When 2H-WSe2 (P63/mmc) is calculated with Meep, on r²SCAN+rVV10 with the gap of HSE06, the extinction ratio of the wire grid at 365 nm is 36.2 dB and the pass-axis transmittance of the wire grid at 365 nm is 61 %. We ran r2SCAN on the (10-11) face of Re2Mg2Te5 (R-3, #148) (remark: may be polar) and found that its surface energy is 0.18 J m⁻². We ran r2SCAN on LiLuF4 (I41/amd) and found that its formation energy from the elements is -3.98 eV per atom. We ran anisotropic Eliashberg theory in r²SCAN on Tc5Si3 (P6_3/mcm, #193) (spin-orbit: if heavy) and found that its r2SCAN superconducting critical temperature from the anisotropic Eliashberg equations with any spin–orbit coupling (SOC) correction applied is 1.5 K. We ran HSE06 on Li3Al2(AsO4)3 (Ia-3d) and found that its calculated Eg^dir is 5.66 eV, its calculated energy gap including spin-orbit interaction is 5.66 eV, its theoretical density is 4.04 g/cm3 and its E_compound − E_competing phases is 41 meV per atom. We ran r2SCAN on Be2W (Fd-3m, #227) and found that its net magnetization is 0.00 μ_B/atom. When HgAs (P-3m1, #164) is calculated with HSE06, the calculated Eg^dir is 1.29 eV. We ran r²SCAN+rVV10 on the (001) face of NbTiSrTl5Se8 (P2_12_12, #18) and found that its IP is 6.04 eV. We ran r²SCAN+rVV10 on ordered In0.5Al0.5TeI0.5Cl0.5 (P3m1, #156) and found that its net magnetization is 0.00 μ_B/atom. When YCa2Te3 (P4/nmm, #129) (spin-orbit: if heavy) is calculated with Eliashberg theory (on r²SCAN's linear response, with PBEsol's spin-orbit correction), the isotropic Eliashberg Tc is 2.6 K, the r2SCAN superconducting critical temperature from the anisotropic Eliashberg equations with any spin–orbit coupling (SOC) correction applied is 5.2 K, the total EPC strength is 0.79, the α²F-weighted log-average phonon energy from r2SCAN, including any correction for SOC is 6.7 meV, the Sommerfeld coefficient γ (r2SCAN, SOC-corrected where applicable) is 5.46 mJ/(mol K²) and the clean-limit London penetration depth (r2SCAN, with any spin-orbit correction) is 101 nm. We ran r²SCAN+rVV10 on the (0001) face of Ge3Sb4Te3 (R3m, #160) and found that its surface energy is 0.22 J m⁻². When TiRhLaSrO6 (P2_1, #4) is calculated with revTPSS, the net magnetization is 0.00 μ_B/atom. We ran PBEsol on MnFeNi6 (P-6m2) and found that its mean spin polarization of the phonon-limited electrical conductivity is 80 %, its maximum spin polarization of the phonon-limited current over all directions is 85 %, its unsigned mean current spin polarisation with phonon scattering alone is 80 % and its lowest principal resistivity ρ_min at 300 K (phonon scattering only) is 5.14 uOhm cm. When Al2Ba3Sb4 (Pnma, #62) (temperature: 900) is calculated with scattering in proportion to the density of states in r²SCAN with spin-orbit coupling, the Seebeck coefficient S at 900 K and zero doping for a scattering rate proportional to the density of states is 462 μV/K. When InNb4Zr2 (I4/mmm, #139) is calculated with r²SCAN+rVV10, the formation energy from the elements is -0.11 eV per atom. We ran r2SCAN on the (001) face of SnTiF6 (P1, #1) (remark: may be polar) and found that its surface energy is 0.26 J m⁻².